DFT results

Cu2GeMg3O6 in C2/m | DFT-r2SCAN | ΔHf -2.06 eV per atom
NaMg2Nb3WRu in P4/nmm | DFT-r2SCAN | calculated electronic band gap 0.00 eV
MgSrTe2 in P2/m | r²SCAN+rVV10 | shear elastic modulus 12 GPa | Young's modulus 33 GPa
BaO5Si2 in Cmce | DFT-HSE06 | calculated smallest direct gap 5.90 eV
CsHf6N9Na2 in C2/m | DFT-r2SCAN | magnetic moment 0.00 μ_B/atom
Y8Al3N6 in P-3m1 | DFT-r2SCAN | ΔHf -1.47 eV per atom
Bi2Sr9Te6 in P2_1/c | r²SCAN+rVV10 | ΔHf -1.74 eV per atom
Sr4La2Bi2Mg3NiTa4O24 in P-1 | DFT-HSE06 | calculated electronic band gap 4.64 eV